With DFT-PBEsol, we obtain for Nb2Ge3 (I4/mmm, no. 139) a phonon-limited resistivity at 300 K of 47.7 μΩ cm.
With vdW-DF-cx, we obtain for calcium fluorosilicate (Fm-3m, no. 225) a bulk modulus of 64 GPa.
With PBEsol+DMFT, we obtain for Nb4Rh4Bi3Sb (P-43m) a largest lasting moment of a d shell in the paramagnet of 1.057 μB, a largest instantaneous moment of a d shell of 2.035 μB and a mass enhancement of the quasiparticles of 1.349.
Calculations on InAl3As2Sb2 (R3m, no. 160) (+3% biaxial strain in the (0001) plane, other dimensions held) with PET-OMAD-S (machine-learned potential) (remark: without LO-TO splitting) yield a highest zone-center phonon of 335 cm⁻¹.
Calculations on NiPdSn (I4/mmm) with DFT (r2SCAN) yield a density of states within about 0.2 eV of the Fermi level of 0.637 states/eV per atom.
Calculations on HfAu4Ag (C2/m, no. 12) with DFT-PBEsol yield a formation energy of -0.31 eV per atom.
Calculations on La2AgSi (Fm-3m) with DFT-PBEsol yield an elastic constant C44 of 27.57 GPa, a Poisson's ratio (Hill average) of 0.359, a longitudinal speed of sound in a polycrystal of 3.675 km/s, a transverse speed of sound in a polycrystal of 1.722 km/s and an elastic Debye temperature of 196.5 K.
With DFT (r2SCAN), we obtain for ScInN2 (P3m1) (at 8 GPa) a theoretical band gap of 1.92 eV.
With DFT (r2SCAN), we obtain for Al3PAs2 (P3m1) an electron effective mass of 0.32 electron masses.
Calculations on BaNiZnH6 (P-6m2, no. 187) with DFT-PBEsol yield a density of states within about 0.2 eV of the Fermi level of 0.105 states/eV per atom, a shear modulus (Hill average) of 38.12 GPa, a Young's modulus (Hill average) of 94.49 GPa, a Poisson's ratio (Hill average) of 0.239, a longitudinal speed of sound in a polycrystal of 4.716 km/s and a transverse speed of sound in a polycrystal of 2.761 km/s.
With hybrid DFT (HSE06), we obtain for Mg2Se3S (Pm, no. 6) (remark: doubtful) a hole mass (harmonic mean over directions) of 0.552 m_e.
With hybrid DFT (HSE06), we obtain for PbLaZnNbO6 (R3, no. 146) a theoretical smallest direct gap of 4.494 eV, a hole mass (harmonic mean over directions) of 1.880 m_e, a shear modulus (Hill average) of 44.96 GPa, a Young's modulus (Hill average) of 118.1 GPa, a Poisson's ratio (Hill average) of 0.314 and a longitudinal speed of sound in a polycrystal of 4.675 km/s.